1. AlCu3Ti2 (P63/mmc): DFT (r2SCAN) width of hyperbolic range 0.00 eV, mean interband ε2 from 800 to 2500 nm 45
2. MoRu2 (P63/mmc): DFT (r2SCAN) width of hyperbolic range 0.00 eV, mean interband ε2 from 800 to 2500 nm 89
3. AlPd2Zr (P4/mmm): DFT (r2SCAN) width of hyperbolic range 0.00 eV, mean interband ε2 from 800 to 2500 nm 26
4. Y3Zn11 (Immm): DFT (r2SCAN) width of hyperbolic range 0.00 eV, mean interband ε2 from 800 to 2500 nm 40